{"formula": "BaCuZn2(11-20) surface", "sg": "R-3m", "case": "4.3 Å film", "xc": "HSE06 hybrid DFT", "DOS near E_F (about ±0.2 eV) [states/eV per atom]": 0.613}
{"formula": "In3La5(101) surface", "sg": "I4/mcm", "case": "13.8 Å film", "xc": "HSE06 hybrid DFT", "DOS near E_F (about ±0.2 eV) [states/eV per atom]": 0.777}